According to r²SCAN+rVV10, cubic MgSc5Se8 [No. 216] has a number of 3d electrons per scandium atom in filled states of 1.6, a number of 4p electrons per selenium atom in filled states of 4.9 and an EF-referenced center of mass of the occupied Se 4p partial DOS of -4.18 eV.
According to DFT-r2SCAN, Y2MgRh4Sn3 [P-4m2] has a number of 5p electrons per tin atom in filled states of 2.9 and an EF-referenced center of mass of the occupied Sn 5p partial DOS of -3.27 eV.
According to r²SCAN+rVV10, La6As2PTe3 [C2/m] has a number of 5d electrons per lanthanum atom in filled states of 2.0, a number of 4f electrons per lanthanum atom in filled states of 0.2, an EF-referenced center of mass of the occupied La 4f partial DOS of -2.27 eV, a number of 4s electrons per arsenic atom in filled states of 1.5, an EF-referenced center of mass of the occupied As 4s partial DOS of -10.55 eV and a number of 4p electrons per arsenic atom in filled states of 3.8.
At the DFT-r2SCAN level, hexagonal Co6Sn4B [No. 194] shows a number of 2p electrons per boron atom in filled states of 2.7 and an EF-referenced center of mass of the occupied B 2p partial DOS of -4.69 eV.
According to r²SCAN+rVV10, orthorhombic K2Na(CO3)(HCO3)·2H2O [No. 62] has a number of 2p electrons per oxygen atom in filled states of 4.9 and a mean energy of the filled oxygen 2p states measured from the valence band edge of -3.24 eV.
At the DFT-r2SCAN level, TiPdIn2 [Cmcm] shows a number of 3d electrons per titanium atom in filled states of 2.8, an EF-referenced center of mass of the occupied Ti 3d partial DOS of -1.35 eV, a number of 4d electrons per palladium atom in filled states of 9.3, an EF-referenced center of mass of the occupied Pd 4d partial DOS of -3.68 eV, a number of 5s electrons per indium atom in filled states of 1.1 and an EF-referenced center of mass of the occupied In 5s partial DOS of -6.20 eV.
According to DFT-r2SCAN, cubic Cu6CoSnS8 [No. 216] has a number of 3d electrons per copper atom in filled states of 9.6, an EF-referenced center of mass of the occupied Cu 3d partial DOS of -2.36 eV, a number of 3d electrons per cobalt atom in filled states of 7.4, an EF-referenced center of mass of the occupied Co 3d partial DOS of -2.64 eV, a number of 5s electrons per tin atom in filled states of 1.2 and an EF-referenced center of mass of the occupied Sn 5s partial DOS of -8.97 eV.
According to DFT-r2SCAN, NbMnFeGe [F-43m] has a number of 4s electrons per germanium atom in filled states of 1.3, an EF-referenced center of mass of the occupied Ge 4s partial DOS of -10.09 eV, a number of 4p electrons per germanium atom in filled states of 3.1 and an EF-referenced center of mass of the occupied Ge 4p partial DOS of -4.32 eV.